BaSrSi4 (P2/m) was studied in r²SCAN, where its N(E) within ~0.4 eV of E_F equals 0.218 states/eV per atom, its arithmetic mean of the Voigt and Reuss shear moduli equals 42.08 GPa, its Young's modulus (Voigt–Reuss–Hill average) equals 101.9 GPa, its ΔH_mix relative to BaSi₂ (P3̄m1) and SrSi₂ (P3̄m1) equals 5.074 meV per atom, its VRH Poisson's ratio equals 0.210 and its longitudinal sound velocity v_l (polycrystalline) equals 5.495 km s⁻¹.
CoMgAs (Pnma, No. 62) was studied in PBEsol+DMFT, where its largest paramagnetic-state d-shell local moment at long times equals 0.229 μ_B, its largest unscreened (instantaneous) d-shell local moment equals 1.370 μ_B and its quasiparticle mass enhancement 1/Z equals 1.421.
A neutral Pt-on-Cu antisite in PtAgCuAl9 (P4mm) (48-atom cell, from the pure elements) was studied in SevenNet-l3i5 (machine-learned potential), where its formation enthalpy equals -1.81 eV.
Within r²SCAN+rVV10, a (101) slab of Al₄Cu₂Fe (I4/mmm, No. 139) (slab thickness = 11.5 Å) is found to have a γ_surf of 1.84 J m-2.
Within MS1, Sr₃SiO (Imma, No. 74) is found to have a m_h* (harmonic average over directions) of 0.184 mₑ.
Within GGA-PBEsol, a (110) slab of In₅NiRh₄ (P4/mmm, No. 123) (slab thickness = 8.8 Å) is found to have a calculated electronic band gap of 0.00 eV.
Sb replacing S (site 3 of 3) in Sn₃HfS₃Se₅ (P3m1, No. 156) (on 1 of 9 sublattice sites) was studied in HSE06+D3(BJ), where its calculated width of the largest electronic gap close to E_F equals 0.265 eV and its calculated ε(lowest unoccupied) − ε(highest occupied) equals 0.000 eV.
The neutral Ta vacancy in Rh₂TaMg (I4/mmm, No. 139) (32-atom supercell, elemental reference states) was studied in GGA-PBEsol, where its formation enthalpy equals 2.43 eV.
K2RuBr6 (C2/m) was studied in HSE, where its calculated ε(lowest unoccupied) − ε(highest occupied) equals 1.441 eV and its maximum site-projected spin moment equals 1.626 μ_B.
A neutral Ge-on-Fe antisite (site 2 of 2) in AlFe₆Ge (P6̄m2, No. 187) (24-atom supercell, elemental reference states) was studied in r²SCAN+rVV10, where its formation enthalpy equals 0.81 eV.
Ga₄B₃As₇ (Cm, No. 8) was studied in r²SCAN, where its calculated width of the largest electronic gap close to E_F equals 0.459 eV and its calculated ε(lowest unoccupied) − ε(highest occupied) equals 0.459 eV.
Within r²SCAN, the (010) surface of PdNiGe2 (P21/m) (3.5 Å film) is found to have a WF of 5.03 eV.
Within r²SCAN, the (010) surface of Co2Pt4CuAl (Cm) (4.1 Å film) is found to have a WF of 4.76 eV.
Within r²SCAN, a (101)-oriented slab of Sn₄AuIr (≈11-Å-thick layer, film plane {111} in the underlying cubic frame, outermost Sn exchanged for In) is found to have a WF of 4.27 eV.
Y replacing Sr in Ca₃Sr₂Ba (P4/mmm, No. 123) (on 1 of 8 sublattice sites) was studied in r²SCAN, where its a equals 4.676 Å, its c equals 13.68 Å, its mean distance between the dopant and its 14 nearest neighbours equals 4.123 Å and its relative change in mean atomic volume equals -2.765 %.
Pd replacing Pt (10-fold site) in Ga₆Pt₄Ca (P6̄m2, No. 187) (on 1 of 12 sublattice sites) was studied in r²SCAN, where its a equals 7.424 Å, its c equals 3.932 Å, its mean distance between the dopant and its 10 nearest neighbours equals 2.793 Å and its relative change in mean atomic volume equals 0.019 %.
Pb replacing Al (next to 7 Al, 3 Ir and 1 Ti) in Al₈Ir₂Ti (Immm, No. 71) (2.5% Pb doping) was studied in GGA-PBEsol (remark: doubtful: the average over energy may be far from the value at the Fermi level itself, and can even change the other way), where its N(E) within ~0.4 eV of E_F equals 0.331 states/eV per atom.
Ni₅Ta₂ (Ibam, No. 72) was studied in HSE, where its calculated electronic band gap equals 0.00 eV.
AlCoIrHf (F4̄3m, No. 216) was studied in r²SCAN, where its total magnetic moment per atom equals 0.25 μB/atom.
The neutral Ag vacancy (site 1 of 5) in GaZn₃Ag₁₂ (P4/mmm, No. 123) (simulation box of 32 atoms) was studied in r²SCAN, where its N(E) within ~0.4 eV of E_F equals 0.270 states/eV per atom.
Within HSE, the neutral Si vacancy (site 2 of 5) in ordered SnSi₂.₅Ge₁.₅C₂ (P1, No. 1) (28-atom supercell, elemental reference states) (remark: doubtful: it includes the strain energy of another functional's geometry) is found to have a formation enthalpy of 0.43 eV.
A (010) slab of ZnCa₂O₃ (Immm, No. 71) (slab thickness = 14.0 Å) was studied in r²SCAN+D3(BJ)-ATM, where its EA equals 1.27 eV.
Hg replacing Al in CsCl-type AlFe (25% Hg doping) was studied in r²SCAN (remark: doubtful: the cells may be in different spin or electronic states, so their differences needn't come from the stated change), where its N(E) within ~0.4 eV of E_F equals 1.045 states/eV per atom and its spin polarization ratio near the Fermi energy equals -73.64 %.
Au replacing Ga (5-fold site) in SnGa₃Cu₄La₂ (C222, No. 21) (on 1 of 9 sublattice sites) was studied in GGA-PBEsol, where its energy of substitution equals 0.25 eV.
A neutral Ge-on-Co antisite (9-fold site) in Co₂Ge (P4/nmm, No. 129) (24-atom supercell, Co-rich conditions) was studied in r²SCAN (remark: doubtful: it includes the strain energy of another functional's geometry), where its formation enthalpy equals 0.92 eV.
Within GGA-PBEsol, a (110) slab of Ni₄CoFe₂ (I4/mmm, No. 139) (slab thickness = 7.0 Å) is found to have a total magnetic moment per atom of 1.37 μB/atom.
Within GGA-PBEsol, the neutral Pd vacancy in Pd₂CoFe (I4/mmm, No. 139) (32-atom supercell, elemental reference states) is found to have a formation enthalpy of 2.14 eV.
Within HSE, Zn₂CdO₃ (I4̄m2, No. 119) is found to have a volume of 13.3 Å^3/atom.
Within MACE-MPA-0 (machine-learned potential), Zn₃Mn₃Ba₃Se₈S (C2/m, No. 12) (pair in the close arrangement) (remark: not the ground state) is found to have a defect pairing energy (negative when pairing is favourable) of 0.011 eV.
SrMgAu2Ga2 (C2/m) was studied in r²SCAN, where its volume equals 21.4 Å^3/atom.
A neutral C-on-Ge antisite (site 5 of 6) in Sn₂Si₅CGe₆ (P1, No. 1) (simulation box of 28 atoms) was studied in M11 (remark: doubtful), where its calculated width of the largest electronic gap close to E_F equals 3.015 eV and its calculated ε(lowest unoccupied) − ε(highest occupied) equals 3.015 eV.
Ga replacing Ge in Nb₂Zr₃Ge₃ (P6₃/mcm, No. 193) (on 1 of 12 sublattice sites) was studied in GGA-PBEsol, where its N(E) within ~0.4 eV of E_F equals 0.586 states/eV per atom.